First-principles data

At the PBEsol level, the (110) surface of PtCu4 (space group I4/mmm) (7.7 Å film) shows an E_surf of 1.9 J/m2.
At the HSE06 level, a (11-20)-oriented surface of MgBeZn2Te4 (space group P3m1, no. 156) (8.5-Å-thick slab) shows an E_surf of 0.2 J/m2.
At the LDA level, a (010)-oriented surface of Mg2CdS2Se (space group Cmc21, no. 36) (3.6-Å-thick slab) (remark: doubtful: it includes the strain energy of another functional's geometry) shows an E_surf of 0.5 J/m2.
According to MACE-MPA-0+D3(BJ) (machine-learned potential), the (010) surface of Ag2CdSiS3Se (space group Cm) (15.7 Å film) has an E_surf of 0.6 J/m2.
According to HSE06, a (110)-oriented surface of IrPdSi2 (space group Pmc21, no. 26) (9.0-Å-thick slab) (remark: doubtful: it includes the strain energy of another functional's geometry) has an E_surf of 1.6 J/m2.
According to PBEsol, a (11-20)-oriented surface of ZnSe (space group R3m, no. 160) (4.0-Å-thick slab) has an E_surf of 0.3 J/m2. When ZnSe (F-43m) is measured, the surface energy is 0.6 J/m² ((110) face, fracture energy, fracture experiments).
At the HSE06 level, a (100)-oriented surface of GdPtSi (space group I41md, no. 109) (8.2-Å-thick slab) (remark: doubtful: it includes the strain energy of another functional's geometry) shows an E_surf of 1.5 J/m2.
According to MACE-MPA-0 (machine-learned potential), a (11-20)-oriented surface of LiBeAs (space group P63mc, no. 186) (9.6-Å-thick slab) has an E_surf of 0.7 J/m2.
According to r2SCAN, a (11-20)-oriented surface of Ta2TiSiC4 (space group P3m1, no. 156) (6.5-Å-thick slab) has an E_surf of 2.1 J/m2.
At the r2SCAN+SOC level, the (100) surface of VMoRu (space group P4/nmm) (12.1 Å film) (remark: doubtful: it includes the strain energy of another functional's geometry) shows an E_surf of 3.1 J/m2.
According to HSE06, the (100) surface of Pd4Sn (space group Fdd2) (4.8 Å film) (remark: doubtful: it includes the strain energy of another functional's geometry) has an E_surf of 1.1 J/m2.
According to PBEsol, a (10-10)-oriented surface of FeCo3Pd2 (space group P-3m1, no. 164) (9.0-Å-thick slab) has an E_surf of 2.1 J/m2.
At the WC level, a (10-10)-oriented surface of Sr2Mg6Zn3 (space group P-62m, no. 189) (7.4-Å-thick slab) (remark: doubtful: it includes the strain energy of another functional's geometry) shows an E_surf of 0.9 J/m2.
At the MACE-MPA-0 (machine-learned potential) level, a (10-10)-oriented surface of Zr3RuZn2 (space group P-3m1, no. 164) (4.0-Å-thick slab) shows an E_surf of 1.6 J/m2.
At the PBEsol level, a (100)-oriented surface of Zr6MoRh (space group I4/mmm, no. 139) (9.3-Å-thick slab) shows an E_surf of 1.7 J/m2.
At the HSE06 level, the (11-20) surface of Co2Pd3Ni (space group P3m1) (7.9 Å film) (remark: doubtful: it includes the strain energy of another functional's geometry) shows an E_surf of 1.6 J/m2.